DFT results

| crystal | case | method | remark | charge state with the lowest formation energy at every Fermi level in the GaAs gap [e] |
|---|---|---|---|---|
| As dangling bond (backed by two Ga and one As) near the interface of Al2O3 on As-terminated GaAs(001) | in GaAs, 1.2 Å from the lower As-terminated GaAs(001)/Al2O3 interface (no. 2) | r²SCAN | one site in one model; shallow levels aren't counted | -1 |